Computed values

Task: estimate the DFT-r2SCAN result for the Mg–Cu complex (Mg_Hf–Cu_i) in monoclinic hafnium(IV) oxide (space group P21/c) (defect charge of -3).
Answer: Bader charge of Hf (one atom 3.1 Å from the defect's centre) 2.46 e, Bader charge of O (one atom 3.2 Å from the defect's centre, the lower in value of 2 sorts there) -1.40 e, Bader charge of O (one atom 3.2 Å from the defect's centre, the higher in value of 2 sorts there) -1.31 e, Bader charge of O (one atom 3.3 Å from the defect's centre) -1.30 e, Bader charge of Hf (one atom 3.3 Å from the defect's centre) 2.60 e and Bader charge of Hf (one atom 3.6 Å from the defect's centre) 2.45 e